First-principles data

Cl on O's site next to Sc on Zr's site in monoclinic ZrO2 (P21/c) (charge +1, spin 1/2, on the O site with 3 Zr at a mean 2.09 Å, about C1 symmetry, nucleus: Zr with 7 O at 2.04 to 2.27 Å, 2.18 Å from the atom with the most spin) was studied in HSE06 (remark: this charge is never the stable one), where its quadrupole coupling eQVzz/h of ⁹¹Zr equals 13.9 MHz, its field-gradient asymmetry η equals 0.07, its net spin on the atom (in its Voronoi cell) equals -0.013 electrons, its net s spin on the atom (in its PAW sphere) equals -0.002 electrons, its net p spin on the atom (in its PAW sphere) equals -0.001 electrons and its net d spin on the atom (in its PAW sphere) equals -0.010 electrons.
S on O's site in HfZrO4 (Pc) (polar orthorhombic phase, Hf and Zr in alternate (001) planes, charge -1, spin 1/2, on the O site with 1 Hf and 2 Zr at a mean 2.11 Å, about C1 symmetry, nucleus: Zr with 7 O at 2.09 to 2.22 Å, 3.19 Å from the atom with the most spin) was studied in HSE06 (remark: not checked against measurements), where its quadrupole coupling eQVzz/h of ⁹¹Zr equals 11.7 MHz and its field-gradient asymmetry η equals 0.63.